Computed values

| Formula | Symmetry | Case | Functional | Remark | Result |
|---|---|---|---|---|---|
| amorphous InZnO_x (In/Zn = 1/2) | - | In atom (bonded to 5 O; 2.51 Å from the defect) at interstitial H (charge -1; as a hydroxyl; nearest metals Zn at 2.4 Å, Zn at 2.4 Å, Zn at 2.4 Å, Zn at 2.4 Å and In at 2.5 Å) | LAK on r2SCAN geometries | such values missed their lab check, which had only other elements; a learned potential made the glass; it may ionize in a larger cell; metals trap two of the electrons, and in HSE06 such forms are almost never as stable as charge +1 | C_Q(¹¹⁵In) 307 MHz |
| clean m-HfO2(-111) | - | ligand transfer O* + SiF4 → O-SiF3* + F*, which hands F to a top Hf atom (originally bonded to 6 O), 1.31 nm² surface cell | ωB97M-V//r2SCAN+rVV10 | not checked against measurements; a higher saddle may lie on the way; the saddle covers only a later part of the step | activation barrier relative to the adsorbed state 0.13 eV; TS energy relative to separated reactants -2.00 eV |
| HfSiO4 | No. 141 | hafnium-site cobalt, lowest-energy structure taken separately for each charge | r2SCAN | not checked against measurements | defect relaxation volume in charge state -2 at E_F = E_VBM 2.8 Å^3; relaxation volume at charge -2, Fermi level at the bottom of the conduction band -5.1 Å^3 |
| h-BN | No. 194 | aluminum-oxygen pair (Al_B–O_N), at the measured lattice, charge 0, spin 1/2, about Cs symmetry, nucleus: Al with 3 N at 1.78 to 2.26 Å and 1 O at 1.88 Å, part of the defect, 2.34 Å from the atom with the most spin | HSE06 | the isotropic part lacks core polarization | ²⁷Al Fermi contact coupling A_iso 511 MHz; b(²⁷Al) = (A_∥ − A_iso)/2 30.9 MHz |
| AlH(CH3) adsorbate on the aluminum-terminated (110) face of Al3Ta already covered by 17.2 additional aluminum atoms per square nanometer | - | surface cell area 1.4 nm² | rev-vdW-DF2 | - | Bader charge on the adsorbate (net) -0.30 e; adsorption-induced work function change -0.05 eV; largest harmonic frequency of the adsorbed species 3018 1/cm |
| diamond cubic Si | Fd-3m | Sb on Si's site next to interstitial Si, net spin 1 μB at charge +2 and 0 μB at charge +1 | DD-r2SCAN + one-dimensional multiphonon theory with HSE06 coupling | it has rearranged away from the named sites; the pair isn't bound at some charges; from an extrapolated curve; other routes probably dominate; such values missed their lab check badly, and real capture can be far faster | direct multiphonon hole capture cross-section at 300 K, charge state +1 1.7e-18 cm² |
| hydrolysis of the Si–O bond in the SiO2 cluster model SiF3-OSi(OH)3 by H2O in aqueous solution | - | with 1 more explicit water, in pure H2O, adduct-forming associative path | ωB97M-V/SMD//B3LYP-D4 | this method missed its lab check; the vibrations don't confirm a saddle | ΔG‡ for H transfer via TS3 measured from the separated reactants at 25 °C 49.4 kJ mol⁻¹ |
| the reaction CHNH* → CNH* + H* on Pt(111) | - | - | harmonic transition-state theory on rev-vdW-DF2 | this method missed its lab check on barriers | decadic logarithm of the forward rate coefficient in s⁻¹ at 200 °C 4.0; decadic logarithm of the forward rate coefficient in s⁻¹ at 300 °C 5.6; decadic logarithm of the forward rate coefficient in s⁻¹ at 400 °C 6.8; common logarithm of the rate constant of the back reaction in s⁻¹ per site, at 300 °C and unit coverages 3.2 |
| hydrolysis of the Si–O bond in the SiO2 cluster model Si(OSiH3)(OH)2-OSiH3 by H2O in aqueous solution | - | no extra explicit H2O, [etchant] = 1 M, associative mechanism | ωB97M-V/SMD//B3LYP-D4 | this method missed its lab check | complexation free energy at 25 °C (reactant complex minus separated reactants) 8.4 kJ mol⁻¹; activation free energy from the separated reactants to the first transition state (Si–O bond formation) at 25 °C 102.8 kJ mol⁻¹; G(adduct intermediate) − G(separated reactants) at 25 °C 93.9 kJ mol⁻¹; ΔG‡ of the second TS (Si–O scission with H transfer, 25 °C) measured from the separated reactants 143.2 kJ mol⁻¹; Gibbs energy ΔG of the post-reactive complex relative to the reactants at infinite separation (25 °C) 32.6 kJ mol⁻¹ |
| lanthanum and tantalum co-doped HfO2, monoclinic P21/c polymorph, 6.25% and 6.25% of cation sites respectively | - | epitaxially strained to the (001) plane of the polar phase at +2% biaxial strain, in its own lowest-energy orientation, single Hf28La2Ta2O64 SQS | r2SCAN+rVV10 | not checked against measurements | ΔE vs. polar Pca21 film -55.9 meV per formula unit |
| a-InGaZnO (In:Ga:Zn = 2:2:1) | - | O atom (bonded to 3 In; 3.62 Å from the defect) at interstitial H (charge -1; as a hydroxyl; nearest metals In at 2.6 Å, Ga at 2.7 Å, In at 2.8 Å, Ga at 2.8 Å and In at 2.8 Å) | r2SCAN | such values missed their lab check; a learned potential made the glass; metals trap two of the electrons, and in HSE06 such forms are almost never as stable as charge +1; includes a lasting rearrangement of the glass | NQCC C_Q for ¹⁷O 5.25 MHz; EFG asymmetry parameter η 0.18 |
| vitreous Al2SiO5 | - | reaction Si-O + HCl → Si-Cl + H-O of one molecule with one Si-O bond, for cleavage of one 1.61 Å bond chosen for its low final-state energy, with attack on Si bound to 4 O and the leaving O bridging 1 Si and 1 Al at 113° | rev-vdW-DF2 on r2SCAN+rVV10 geometries | the same calculation in r2SCAN+rVV10 missed its lab check on reaction energies; a learned potential made the glass; other bonds change too; the search is unsure in glasses with a metal; the molecule splits at another bond first | Δ_rE relative to the infinitely separated molecule and glass, negative if exoergic 0.20 eV |
| bulk AlN (P63mc) in which antimony occupies 2.78% of the nitrogen positions (impurity density 1.3×10²¹ cm⁻³) | - | without spin-orbit coupling, periodic arrangement of neutral dopant atoms, undoped bulk r2SCAN cell dimensions | TASK on r2SCAN geometries | not checked against measurements | theoretical mean energy of the in-gap impurity band above the valence band maximum 1.84 eV; theoretical lower edge of the in-gap impurity band relative to the VBM 1.57 eV; theoretical energy above the VBM of the top of the impurity band in the bandgap 2.21 eV; in-gap impurity band (IB) occupancy 100 %; weight of the in-gap impurity states on the Sb site 51 %; contribution of the atoms neighboring Sb to the in-gap impurity band 12 % |
| (Ca, Si)-codoped w-GaN with Ca on 8.33% and Si on 8.33% of cation sites | - | (0001) thin film under 0% biaxial strain, one quasirandom Ga40Ca4Si4N48 supercell, monodomain state | PBEsol | the same calculation in r2SCAN+rVV10 missed its lab check | d33,eff of a clamped film along the film normal 2.39 pm/V |
| amorphous In-Ga-Zn oxide (In:Ga:Zn = 2:1:2) | - | In atom (bonded to 5 O; 3.76 Å from the defect) at an O vacancy holding one H (charge -1; as H on metal; the missing O was bonded to 2 In and 2 Zn; nearest metals In at 2.0 Å, Zn at 2.0 Å, In at 2.1 Å, Zn at 2.3 Å and Ga at 3.4 Å) | HSE06 on r2SCAN geometries | such values missed their lab check, which had only other elements; a learned potential made the glass; it may ionize in a larger cell; metals trap two of the electrons, and in HSE06 such forms are almost never as stable as charge +1 | C_Q(¹¹⁵In) 342 MHz |
| hydroxylated wurtzite ZnO(0001), with 5.6 bridging OH per nm² | - | surface O atom (bonded to H and Zn, and to Si of the adsorbate; donating an H bond to O; 0.6 Å above the adsorbate-free surface's top heavy atom) beside intact adsorbed trisilylamine, coverage 0.92 per nm² | r2SCAN+rVV10 | the slab has an unscreened polarization field; at best metastable, as a reacted form is lower; a bond of the surface opens | bond distance R(O–H) 1.00 angstrom; bond distance R(O–Zn) 2.01 angstrom; surface–adsorbate O–Si bond length 1.75 angstrom; H···O distance of the donated hydrogen bond 1.63 angstrom |
| rock salt ZnO with Sn on 2.08% of the cation sites and compensating vacancies on 2.08% of the cation sites | - | stress-free, one quasi-random Zn46SnO48 cell | LDA | the same calculation in r2SCAN+rVV10 missed its lab check | total energy difference with respect to the wurtzite phase 170.9 meV per formula unit |
| B-Nb2O5 | C2/c | B on O's site, on the 8f site with 2 Nb neighbours at a mean 1.94 Å | r2SCAN with HSE06 band edges | a lower state may be missing; an unsure finite-size correction; the host's gap is unsure; the carriers probably lie mostly on the host's atoms | E(5+/4+) - E_VBM 3.24 eV; E_CBM - E(5+/4+) 0.82 eV |
| zinc-blende CdTe | F-43m | Cl on Te's site next to P on Te's site, charge 0 | r2SCAN | such values missed their lab check, which had only other elements | ΔE_B(Cd 3d) w.r.t. perfect bulk (initial-state approx., 1 atom, 2.0 Å from defect center) 0.00 eV; initial-state E_B(defective) − E_B(pristine) for Cd 3d, averaged over 2 atoms 3.5 Å from the defect center -0.28 eV; initial-state E_B(defective) − E_B(pristine) for Cd 3d, averaged over 2 atoms 3.6 Å from the defect center 0.17 eV; initial-state E_B(defective) − E_B(pristine) for Te 3d, averaged over 2 atoms 3.8 Å from the defect center 0.01 eV; ΔE_B(Cd 3d) w.r.t. perfect bulk (initial-state approx., 1 atom, 4.8 Å from defect center) -0.30 eV; ΔE_B(Cd 3d) w.r.t. perfect bulk (initial-state approx., 1 atom, 4.9 Å from defect center) 0.21 eV |
| the aqueous equilibrium [NiBr(H2O)5]⁺ + Br⁻ ⇌ [NiBr2(H2O)4] + H2O | - | - | ωB97M-V/SMD//B3LYP-D4 with 12 explicit outer waters | this method missed its lab check; the method's mean absolute error on like measurements is 2.5 log units | log10 of the stability constant at 25 °C -2.2; Δ_rG⦵(25 °C) 12.4 kJ mol⁻¹ |
| CH3NCCH2 adsorbed on Al-terminated Ni2Al3(10-11) | - | - | rev-vdW-DF2 | - | shortest C–Al bond length between adsorbate and surface 2.04 angstrom; shortest N–Al bond length between adsorbate and surface 1.95 angstrom; d_max(C-H) within the adsorbate 1.11 angstrom; C–C bond length in the adsorbate 1.43 angstrom; d_max(C-N) within the adsorbate 1.47 angstrom |
| hydroxylated α-cristobalite SiO2(101) (single silanols, 4.9 OH/nm²) | - | reaction Ge-O-H* + ZnEt2 → Ge-O-ZnEt* + C2H6 (next cycle's ligand exchange; following O-H* + GeCl4 → O-GeCl3* + HCl and then O-GeCl3* + H2O → O-GeCl2(OH)* + HCl and then O-GeCl2(OH)* + H2O → O-GeCl(OH)2* + HCl and then O-GeCl(OH)2* + H2O → O-Ge(OH)3* + HCl; the grafted Ge is bonded to one O of the surface), 1.63 nm² supercell | HSE06-D3(BJ)//r2SCAN+rVV10 with a CCSD(T) cluster correction | not checked against measurements; other bonds change too | ΔE from infinitely separated reactants to infinitely separated products -1.62 eV; net energy change for adsorption plus surface reaction, starting from separated reactants and excluding product desorption -1.96 eV; desorption energy E_des of the gaseous product 0.34 eV |
| CH3 adsorbed on Al/Ir-terminated IrAl(110) precovered with 7.8 CH3 per nm² | - | surface cell area 1.02 nm² | rev-vdW-DF2 | this method missed its lab check on clean surfaces | binding energy to the surface (negative if bound) -0.96 eV; change in adsorption energy relative to the clean surface (positive = weaker binding) 1.08 eV |
| β-Ga2O3 | - | oxygen-site selenium, charge +3, spin 1/2, on the O site with 3 Ga at a mean 1.91 Å, about C1 symmetry, nucleus: Ga with 5 O at 1.89 to 2.03 Å and 1 Se at 2.63 Å, 2.63 Å from the atom with the most spin | r2SCAN on HSE06 geometries | this charge is never the stable one | C_Q(⁶⁹Ga) -10.3 MHz; spin-up minus spin-down electron count in the atom's Voronoi cell 0.023 electrons |